DFT results

With HSE06 on r²SCAN geometries, we obtain for an O atom (bonded to 2 In, 1 Ga and 1 Zn; to 2 In and 1 Ga without the defect; 3.66 Å from the defect) at an O vacancy holding one H (charge -1; as H on metal; the missing O was bonded to 2 In and 2 Zn; nearest metals Zn at 1.9 Å, In at 1.9 Å, Zn at 2.3 Å, In at 2.6 Å and Zn at 3.7 Å) in amorphous multicomponent oxide with In, Ga and Zn cations in a mole ratio of 2:1:3 (remark: such values missed their lab check; a learned potential made the glass; it may ionize in a larger cell; metals trap two of the electrons, and in HSE06 such forms are almost never as stable as charge +1) a ¹⁷O QCC (C_Q) of -2.94 MHz.